Calculated properties

r2SCAN shifted to the HSE06 gap run on cubic LaReCdH₆ in F4̄3m, cubic finished: optical absorption edge at 10 μm⁻¹ (direct transitions only) = 3.01 eV, coefficient of direct absorption for 589 nm light = 0.00 per μm, ideal solar conversion efficiency of a 0.5 micron thick PV cell without phonon-assisted absorption = 3.8 %
r2SCAN+U shifted to the HSE06 gap run on cubic Cs₂KCeCl₆ in Fm3̄m, cubic finished: optical absorption edge at 10 μm⁻¹ (direct transitions only) = 8.03 eV, coefficient of direct absorption for 589 nm light = 0.00 per μm, ideal solar conversion efficiency of a 0.5 micron thick PV cell without phonon-assisted absorption = 0.0 %
r2SCAN+U shifted to the HSE06 gap run on monoclinic LiMn₂(PO₄)₂ in P2₁, monoclinic finished: optical absorption edge at 10 μm⁻¹ (direct transitions only) = 1.18 eV
r2SCAN shifted to the HSE06 gap run on monoclinic Ag₂SnF₇ in C2/c, monoclinic finished: optical absorption edge at 10 μm⁻¹ (direct transitions only) = 0.85 eV, ideal solar conversion efficiency of a 0.5 micron thick PV cell without phonon-assisted absorption = 19.8 %
r2SCAN shifted to the HSE06 gap run on Ra2BiScO6 in Fm-3m finished: optical absorption edge at 10 μm⁻¹ (direct transitions only) = 3.93 eV, coefficient of direct absorption for 589 nm light = 0.00 per μm, ideal solar conversion efficiency of a 0.5 micron thick PV cell without phonon-assisted absorption = 1.5 %
r2SCAN shifted to the HSE06 gap + spin-orbit coupling run on hexagonal Zr₂At₃Br₃ in P6̄2m, hexagonal finished: optical absorption edge at 10 μm⁻¹ (direct transitions only) = 1.33 eV, coefficient of direct absorption for 589 nm light = 24 per μm, ideal solar conversion efficiency of a 0.5 micron thick PV cell without phonon-assisted absorption = 19.2 %
r2SCAN shifted to the HSE06 gap run on Sr2GaSbO6 in Fm-3m finished: optical absorption edge at 10 μm⁻¹ (direct transitions only) = 5.53 eV, coefficient of direct absorption for 589 nm light = 0.00 per μm, ideal solar conversion efficiency of a 0.5 micron thick PV cell without phonon-assisted absorption = 0.2 %
r2SCAN+rVV10 shifted to the HSE06 gap run on Cs2NaGdBr6 in Fm-3m finished: optical absorption edge at 10 μm⁻¹ (direct transitions only) = 6.48 eV, coefficient of direct absorption for 589 nm light = 0.00 per μm, ideal solar conversion efficiency of a 0.5 micron thick PV cell without phonon-assisted absorption = 0.0 %
r2SCAN shifted to the HSE06 gap run on cubic Cs₄PbU₃O₁₂ in Im3̄m, cubic finished: optical absorption edge at 10 μm⁻¹ (direct transitions only) = 4.15 eV, coefficient of direct absorption for 589 nm light = 0.00 per μm, ideal solar conversion efficiency of a 0.5 micron thick PV cell without phonon-assisted absorption = 0.1 %
r2SCAN+U+rVV10 shifted to the HSE06 gap run on CeVBr6 in C2/m finished: optical absorption edge at 10 μm⁻¹ (direct transitions only) = 1.75 eV, ideal solar conversion efficiency of a 0.5 micron thick PV cell without phonon-assisted absorption = 25.6 %
r2SCAN+U+rVV10 shifted to the HSE06 gap run on cubic Rb₆MnCl₈ in Fm3̄m, cubic finished: optical absorption edge at 10 μm⁻¹ (direct transitions only) = 6.79 eV, coefficient of direct absorption for 589 nm light = 0.00 per μm, ideal solar conversion efficiency of a 0.5 micron thick PV cell without phonon-assisted absorption = 0.0 %
r2SCAN+U shifted to the HSE06 gap run on cubic SrUF₆ in Fm3̄m, cubic finished: optical absorption edge at 10 μm⁻¹ (direct transitions only) = 6.89 eV, coefficient of direct absorption for 589 nm light = 0.00 per μm, ideal solar conversion efficiency of a 0.5 micron thick PV cell without phonon-assisted absorption = 0.0 %
r2SCAN shifted to the HSE06 gap run on cubic NaLaOsH₆ in F4̄3m, cubic finished: optical absorption edge at 10 μm⁻¹ (direct transitions only) = 4.36 eV, coefficient of direct absorption for 589 nm light = 0.00 per μm, ideal solar conversion efficiency of a 0.5 micron thick PV cell without phonon-assisted absorption = 0.0 %
r2SCAN shifted to the HSE06 gap run on gahnite (ZnAl₂O₄) finished: optical absorption edge at 10 μm⁻¹ (direct transitions only) = 6.66 eV, coefficient of direct absorption for 589 nm light = 0.00 per μm, ideal solar conversion efficiency of a 0.5 micron thick PV cell without phonon-assisted absorption = 0.0 %
r2SCAN shifted to the HSE06 gap run on cubic BaSrZnWO₆ in F4̄3m, cubic finished: optical absorption edge at 10 μm⁻¹ (direct transitions only) = 4.78 eV, coefficient of direct absorption for 589 nm light = 0.00 per μm, ideal solar conversion efficiency of a 0.5 micron thick PV cell without phonon-assisted absorption = 0.0 %
r2SCAN+U shifted to the HSE06 gap run on manganolangbeinite (K₂Mn₂(SO₄)₃) finished: optical absorption edge at 10 μm⁻¹ (direct transitions only) = 7.68 eV, coefficient of direct absorption for 589 nm light = 0.00 per μm, ideal solar conversion efficiency of a 0.5 micron thick PV cell without phonon-assisted absorption = 0.0 %
r2SCAN+rVV10 shifted to the HSE06 gap run on cubic Cs₂CaSnBr₆ in Fm3̄m, cubic finished: optical absorption edge at 10 μm⁻¹ (direct transitions only) = 4.12 eV, coefficient of direct absorption for 589 nm light = 0.00 per μm, ideal solar conversion efficiency of a 0.5 micron thick PV cell without phonon-assisted absorption = 0.1 %
r2SCAN+rVV10 shifted to the HSE06 gap run on cubic Tl₆CdI₂Br₆ in Fm3̄m, cubic finished: optical absorption edge at 10 μm⁻¹ (direct transitions only) = 3.85 eV, coefficient of direct absorption for 589 nm light = 0.00 per μm, ideal solar conversion efficiency of a 0.5 micron thick PV cell without phonon-assisted absorption = 2.8 %
r2SCAN shifted to the HSE06 gap run on Na6O(PO4)Cl in F-43m finished: optical absorption edge at 10 μm⁻¹ (direct transitions only) = 6.44 eV, coefficient of direct absorption for 589 nm light = 0.00 per μm, ideal solar conversion efficiency of a 0.5 micron thick PV cell without phonon-assisted absorption = 0.0 %
r2SCAN shifted to the HSE06 gap run on antiperovskite Li₃HTe finished: optical absorption edge at 10 μm⁻¹ (direct transitions only) = 4.56 eV, coefficient of direct absorption for 589 nm light = 0.00 per μm, ideal solar conversion efficiency of a 0.5 micron thick PV cell without phonon-assisted absorption = 0.0 %
r2SCAN shifted to the HSE06 gap + spin-orbit coupling run on cubic Cs₂LiBiF₆ in Fm3̄m, cubic finished: optical absorption edge at 10 μm⁻¹ (direct transitions only) = 5.52 eV, coefficient of direct absorption for 589 nm light = 0.00 per μm, ideal solar conversion efficiency of a 0.5 micron thick PV cell without phonon-assisted absorption = 0.0 %
r2SCAN shifted to the HSE06 gap run on orthorhombic Sc₄O₄Se₃ in Amm2, orthorhombic finished: optical absorption edge at 10 μm⁻¹ (direct transitions only) = 1.95 eV, ideal solar conversion efficiency of a 0.5 micron thick PV cell without phonon-assisted absorption = 16.7 %
r2SCAN+rVV10 shifted to the HSE06 gap run on triclinic Ba₂Te₃ in P1̄, triclinic finished: optical absorption edge at 10 μm⁻¹ (direct transitions only) = 1.98 eV, ideal solar conversion efficiency of a 0.5 micron thick PV cell without phonon-assisted absorption = 24.5 %
r2SCAN shifted to the HSE06 gap run on RbK4Np3O12 in Im-3m finished: optical absorption edge at 10 μm⁻¹ (direct transitions only) = 4.25 eV, coefficient of direct absorption for 589 nm light = 0.00 per μm, ideal solar conversion efficiency of a 0.5 micron thick PV cell without phonon-assisted absorption = 0.2 %
r2SCAN+U shifted to the HSE06 gap run on K2USbO6 in Fm-3m finished: optical absorption edge at 10 μm⁻¹ (direct transitions only) = 5.20 eV, coefficient of direct absorption for 589 nm light = 0.00 per μm, ideal solar conversion efficiency of a 0.5 micron thick PV cell without phonon-assisted absorption = 0.0 %
r2SCAN+rVV10 shifted to the HSE06 gap run on cubic FrH in Pm3̄m, cubic finished: optical absorption edge at 10 μm⁻¹ (direct transitions only) = 3.82 eV, coefficient of direct absorption for 589 nm light = 0.00 per μm, ideal solar conversion efficiency of a 0.5 micron thick PV cell without phonon-assisted absorption = 2.4 %
r2SCAN+U shifted to the HSE06 gap run on triclinic MgCr₂O₂(PO₄)₂ in P1̄, triclinic finished: optical absorption edge at 10 μm⁻¹ (direct transitions only) = 1.73 eV, ideal solar conversion efficiency of a 0.5 micron thick PV cell without phonon-assisted absorption = 19.6 %
r2SCAN shifted to the HSE06 gap run on cubic KRa₂IO₆ in Fm3̄m, cubic finished: optical absorption edge at 10 μm⁻¹ (direct transitions only) = 6.18 eV, coefficient of direct absorption for 589 nm light = 0.00 per μm, ideal solar conversion efficiency of a 0.5 micron thick PV cell without phonon-assisted absorption = 0.0 %
r2SCAN+rVV10 shifted to the HSE06 gap run on triclinic C₂₄H₁₂B₂N₄S₄ in P1̄, triclinic finished: optical absorption edge at 10 μm⁻¹ (direct transitions only) = 1.59 eV
r2SCAN shifted to the HSE06 gap + spin-orbit coupling run on cubic AuPF₆ in Fm3̄m, cubic finished: optical absorption edge at 10 μm⁻¹ (direct transitions only) = 7.64 eV, coefficient of direct absorption for 589 nm light = 0.00 per μm, ideal solar conversion efficiency of a 0.5 micron thick PV cell without phonon-assisted absorption = 1.4 %
r2SCAN+rVV10 shifted to the HSE06 gap run on cubic Cs₂SrCaBr₆ in Fm3̄m, cubic finished: optical absorption edge at 10 μm⁻¹ (direct transitions only) = 6.37 eV, coefficient of direct absorption for 589 nm light = 0.00 per μm, ideal solar conversion efficiency of a 0.5 micron thick PV cell without phonon-assisted absorption = 0.0 %
r2SCAN shifted to the HSE06 gap run on cubic Ra₂LuAmO₆ in Fm3̄m, cubic finished: optical absorption edge at 10 μm⁻¹ (direct transitions only) = 3.32 eV, coefficient of direct absorption for 589 nm light = 0.00 per μm, ideal solar conversion efficiency of a 0.5 micron thick PV cell without phonon-assisted absorption = 2.0 %